With PET-OMat-S (machine-learned potential), we obtain for Y₂NiPdSn [Imm2] a ΔEf of -0.75 eV atom⁻¹.

With r²SCAN+rVV10, we obtain for La₂CoNiC [P4/mmm] a ΔEf of -0.15 eV atom⁻¹.

With PET-OMat-S (machine-learned potential), we obtain for Au₄AgCuAl₂ [R3̄m] a ΔEf of -0.24 eV atom⁻¹.

With PET-OMat-S+D3(BJ) (machine-learned potential), we obtain for ordered Ba₀.₅Sr₀.₂₅Ca₀.₂₅S [Imma] a ΔEf of -2.23 eV atom⁻¹.

With PET-OMat-S (machine-learned potential), we obtain for TiTaCo4Pt2 [Pmm2] a ΔEf of -0.43 eV atom⁻¹.

With GGA-PBEsol, we obtain for ordered CaHg₃S₂.₅Se₁.₅ [P3m1] a ΔEf of -0.57 eV atom⁻¹.

Calculations on Hf₂WSi₃C₆ [P3m1] with r²SCAN yield a ΔEf of -0.06 eV atom⁻¹.

Calculations on P₂S₂Se [R3̄m] with RPA@r²SCAN yield a ΔEf of 0.11 eV atom⁻¹.

Measurements on Mg5Hg3 (P63/mcm) find a formation enthalpy of -217 kJ/mol, or -0.281 eV/atom (298 K, Knudsen effusion mass spectrometry). Calculations on ordered Mg₀.₆₂₅Hg₀.₃₇₅ [Cmmm] with BEEF-vdW (remark: doubtful: it includes the strain energy of another functional's geometry) yield a ΔEf of -0.07 eV atom⁻¹.

With GGA-PBEsol, we obtain for Be2Si2P3As [C2] a ΔEf of -0.34 eV atom⁻¹.

Calculations on V₂Ta₃W₂C₇ [R3m] with GGA-PBEsol yield a ΔEf of -0.36 eV atom⁻¹.

Calculations on ordered In₀.₃₇₅Ga₀.₅Al₀.₁₂₅P [Pm] with PET-OMAD-S (machine-learned potential) yield a ΔEf of -0.32 eV atom⁻¹.